Simulation summary

Formula	Symmetry	Case	Method	Result
AlFeRuTa	F-43m, cubic	-	hybrid DFT (HSE06)	compression modulus 250 GPa
Ga8N7Sb	I-42m, tetragonal	-	PET-OMat-S (machine-learned potential)	cell volume per atom 13.5 Å^3/atom
Au4NbMg3	P4/mmm, tetragonal	-1% isotropic strain within the (001) plane	PET-OMat-S (machine-learned potential)	cell volume per atom 17.8 Å^3/atom
HfSn2PtS8	P3m1	+1.2% biaxial strain in the (0001) plane	GW (G0W0 from HSE06)	calculated energy gap 1.66 eV